Simulation summary

Within r2SCAN meta-GGA, AgCu2 [Cmcm] is found to have a bulk modulus of 129 GPa.
Sc5AlGaN7 [R3m] ((0001) plane strained biaxially by -1.5%, remaining dimensions unchanged) was studied in r2SCAN meta-GGA, where its theoretical electronic band gap equals 0.6 eV.